Fe(CN)3(H2O)3⁻ (aq), octahedral, quintet, ligand bound by 3 C; ligand, in any protonation state: cyanide; B3LYP-D4/C-PCM with 12 explicit outer waters (remark: a species may have a lower form); mean bond length from Fe to the ligand's C: 2.185 Å; mean bond length from Fe to water: 2.247 Å; number of hydrogen bonds donated to the outer waters: 6; number of hydrogen bonds accepted from the outer waters: 5